Computed values

AgZr6P3S6 [P-31m] | DFT-r2SCAN | average volume per atom: 21.2 Å³/atom